Calculated properties

Task: estimate the r2SCAN meta-GGA result for TiSn9O20 (space group C2/m).
Answer: D_calc 6.67 g/cm³, signed distance to the hull of all other phases (positive above) 11 meV/atom and cohesive energy per atom 5.03 eV atom⁻¹

Q: What does RPBE give for a (221)-oriented surface of Fe4Ni3 (space group P-1) (slab: large)?
A: The H adsorption energy (RPBE) is -0.545 eV.

Q: What does band alignment (HSE06, as a correction to r2SCAN+rVV10) give for the (010) surface of CaNb2O6 (space group Pbcn) (remark: about 0.6 eV more on a face of like energy)?
A: The HER driving force of conduction-band electrons at pH 7 from HSE06 is 0.65 eV and the limiting overpotential available for splitting neutral water on the most stable crystal face at the HSE06 level is 0.65 eV.

Q: What does r2SCAN+rVV10 give for Cu2MgSn3S8 (space group R-3m)?
A: The magnetic moment is 0.0 Bohr magnetons per atom.

Q: What does revTPSS give for Ca2Pd9As3 (space group C2/c)?
A: The average volume per atom is 16 Å³ per atom.

Q: What does the study of adsorption in HSE06 (starting from r2SCAN's structures) give for a (001)-oriented surface of scheelite-type CaMoO4?
A: The H adsorption energy (HSE06) is 0.45 eV.

Q: What does r2SCAN meta-GGA give for NaAu3Ge (space group Pa-3)?
A: The theoretical VBM–CBM gap is 0.0 eV.

Task: estimate the r2SCAN+rVV10 result for a neutral germanium-site vacancy (V_Ge) in Hg2GeTe4 (space group I-4).
Answer: total magnetic moment difference (cell with one vacancy minus perfect cell) 0.00 Bohr magnetons

Task: estimate the r2SCAN meta-GGA result for a (211)-oriented surface of Hf2TcGa2 (space group P4/mbm).
Answer: specific surface energy 2.0 J/m²

Q: What does r2SCAN meta-GGA give for a (11-20)-oriented surface of Ti13Co8Al9 (space group R3m)?
A: The specific surface energy is 2.3 J/m².

Q: What does r2SCAN meta-GGA give for Ag3BO3 (space group R-3c)?
A: The electronic dielectric permittivity εel (r2SCAN meta-GGA) is 5.00.

Task: estimate the r2SCAN+U result for BeNi7Sn8(BO3)16 (space group R-3) (remark: the magnetic order is undecided).
Answer: largest site-resolved magnetic moment 1.74 Bohr magnetons, magnetization 0.03 T and magnetic energy difference ΔE = E_other − EFM (lowest-energy other order) 0.0 meV per magnetic atom

Task: estimate the r2SCAN+rVV10 result for a (100)-oriented surface of cubic perovskite SrTaO3.
Answer: electron work function 2.6 eV

Q: What does r2SCAN meta-GGA give for Ba7CdTa32O88 (space group P312)?
A: The D_calc is 8.03 g/cm³, the signed distance to the hull of all other phases (positive above) is 10 meV/atom and the cohesive energy per atom is 7.21 eV atom⁻¹.

Q: What does r2SCAN meta-GGA give for a (211)-oriented surface of La3Sc5O12 (space group Ia-3d)?
A: The specific surface energy is 1.4 J/m².

Task: estimate the HSE06+D3 result for ZnC2Se2O6F6 (space group R-3).
Answer: theoretical VBM–CBM gap 5.7 eV